We ran r2SCAN meta-GGA on an In atom (with a share of the trapped electrons; neighbours O at 2.20, 2.20, 2.25 and 2.31 Å; nearest metal In at 2.99 Å; 1.68 Å from the defect) at an O vacancy (charge 0; the missing O was bonded to 3 In; nearest metals In at 1.7 Å, In at 2.1 Å, In at 2.1 Å, In at 3.1 Å and In at 3.6 Å) in In-Ga-Zn oxide (amorphous, 10:1:1 metal atomic ratio) (remark: such values missed their lab check, which had only other elements; a learned potential made the glass) and found that its ¹¹⁵In nuclear quadrupole coupling constant (C_Q) is 240 MHz and its asymmetry parameter of the nuclear quadrupole interaction is 0.68.
We ran HSE06 ΔSCF on r2SCAN geometries on a Ga atom (neighbours O at 1.82, 1.83, 1.85 and 1.96 Å; nearest metal Zn at 2.89 Å; 2.39 Å from the defect) at interstitial H (charge +1; as a hydroxyl; nearest metals Ga at 2.4 Å, Ga at 2.4 Å, In at 2.9 Å, In at 3.1 Å and Ga at 3.1 Å) in In-Ga-Zn oxide (amorphous, 2:2:1 metal atomic ratio) (remark: not checked against measurements; a learned potential made the glass; without the cell's charged background, about 0.2 eV higher per unit of positive charge) and found that its Ga 2p binding energy relative to the average for gallium in the defect-free film is 0.09 eV.